{"formula": "SrB5O7F3", "sg": "Cmc2_1, No. 36", "case": "absolute temperature 600 K", "xc": "r2SCAN meta-GGA", "grain-interior phonon thermal conductivity parallel to a at 100 nm grain size [W/(m·K)]": 2.0, "κ_L along b in a single 100 nm grain [W/(m·K)]": 0.89, "intragranular κ_lat along the c axis (grain size 100 nm) [W/(m·K)]": 2.0}
{"formula": "TiTa(PO4)3", "sg": "R3c", "case": "at 300 K", "xc": "r2SCAN meta-GGA", "grain-interior phonon thermal conductivity parallel to a at 100 nm grain size [W/(m·K)]": 1.5, "κ_L along b in a single 100 nm grain [W/(m·K)]": 1.5, "intragranular κ_lat along the c axis (grain size 100 nm) [W/(m·K)]": 1.3}
{"formula": "GaPO3S", "sg": "P1, No. 1", "case": "absolute temperature 300 K", "xc": "r2SCAN meta-GGA", "grain-interior phonon thermal conductivity parallel to a at 100 nm grain size [W/(m·K)]": 4.7, "κ_L along b in a single 100 nm grain [W/(m·K)]": 4.9, "intragranular κ_lat along the c axis (grain size 100 nm) [W/(m·K)]": 6.8}
{"formula": "K2Pd(SO4)2", "sg": "P-1", "case": "at 300 K", "xc": "r2SCAN meta-GGA", "grain-interior phonon thermal conductivity parallel to a at 100 nm grain size [W/(m·K)]": 2.0, "intragranular κ_lat along the c axis (grain size 100 nm) [W/(m·K)]": 0.77}
{"formula": "Rb2CuV2O4(PO4)2", "sg": "P2_1/c, No. 14", "case": "absolute temperature 300 K", "xc": "r2SCAN meta-GGA", "grain-interior phonon thermal conductivity parallel to a at 100 nm grain size [W/(m·K)]": 0.79}
{"formula": "CaAgVO4", "sg": "Pnma, No. 62", "case": "absolute temperature 300 K", "xc": "r2SCAN meta-GGA", "grain-interior phonon thermal conductivity parallel to a at 100 nm grain size [W/(m·K)]": 2.5, "intragranular κ_lat along the c axis (grain size 100 nm) [W/(m·K)]": 1.4}
{"formula": "C4H4CdN10", "sg": "Pbcn", "case": "at 300 K", "xc": "r2SCAN+rVV10", "κ_L along b in a single 100 nm grain [W/(m·K)]": 1.6}
{"formula": "RbZn2(BO3)Br2", "sg": "R32", "case": "at 300 K", "xc": "r2SCAN meta-GGA", "grain-interior phonon thermal conductivity parallel to a at 100 nm grain size [W/(m·K)]": 1.2, "κ_L along b in a single 100 nm grain [W/(m·K)]": 1.2, "intragranular κ_lat along the c axis (grain size 100 nm) [W/(m·K)]": 0.63}